Computed values

| crystal | symmetry | system | theory | work function [eV] |
|---|---|---|---|---|
| Co₁₇Y₂ (101̄1) | R3̄m | top layer YCo₂, then 2 Co | r2SCAN | 3.77 |
| Zr₈ON₂ (100) | C2/m | top layer a half layer of O, then Zr₃N | r2SCAN | 3.71 |
| Co3Ni7 | C2/m | (510) surface, ending in Co3Ni7 over Co3Ni7 | r2SCAN | 4.94 |
| V₅Ti₃MgO₁₆ (010) | P1 | top layer a half layer of O, then O | r2SCAN | 4.63 |
| CaFe4Al8 | I4/mmm | (101) surface, ending in half a plane of Al over Al and Fe2Al2 | r2SCAN | 4.28 |
| VZrSi (101) | P4/nmm | top layer Zr, then Zr | r2SCAN | 3.42 |
| Co₃Fe (111) | Fm3̄m | top layer Co, then Co and Co | r2SCAN | 4.34 |
| FeScGe (0001) | P6̄2m | top layer Sc₃Ge, then Fe₃Ge₂ | r2SCAN | 3.92 |
| Ni₈La₁₆O₃₃ (101) | I4̄ | top layer Ni₄O₄, then O and O | r2SCAN | 4.04 |
| Ca2In9Ga | P4/mmm | (100) surface, ending in half a plane of In over Ca2In3Ga | r2SCAN | 3.99 |
| Rh₃Y₂Ge₅ (110) | Ibam | top layer a half layer of Rh, then Ge | r2SCAN | 4.27 |
| In₂Ca (101̄2) | P6₃/mmc | top layer In, then In and 2 Ca | r2SCAN | 3.46 |
| Al₁₂Ru₄Y₃ (101̄1) | P6₃/mmc | top layer Al (out of 4 Al), then 2 Al, Al, YAl, 2 Al, 4 Ru, 2 Al, YAl, Al, 2 Al, 4 Al and Al | r2SCAN | 4.20 |
| D011 Al₃Ni (110) | - | top layer NiAl, then 2 Al | r2SCAN | 4.25 |
| RhMoNb₂ (001) | P4/mmm | top layer a half layer of Rh, then Nb | r2SCAN | 4.08 |
| In7Ga3 | P-1 | (010) surface, ending in Ga over In | r2SCAN | 4.16 |
| PdVTi₂ (101) | P4/mmm | top layer Ti, then Pd | r2SCAN | 3.69 |
| Zr4CuO2 | Cmcm | (001) surface, ending in half a plane of Zr over O | r2SCAN | 3.21 |
| Ta₂Lu₂O₇ (100) | Fd3̄m | top layer 3 O (out of 5 O), then O | r2SCAN | 4.31 |
| RuNb₂ (0001) | P3̄m1 | top layer Ru, then Nb and Nb | r2SCAN | 4.35 |
| Ni₇Fe (111) | Fm3̄m | top layer 4 Ni, then FeNi₃ | r2SCAN | 4.83 |
| Zr5AlSb3 | P63/mcm | (0001) surface, ending in Zr2Al over Zr3Sb3 | r2SCAN | 3.36 |
| Zr₂Se (100) | Pnnm | top layer Se, then Zr | r2SCAN | 3.83 |
| CuBaN (110) | C2/c | top layer CuBaN, then Cu | r2SCAN | 2.21 |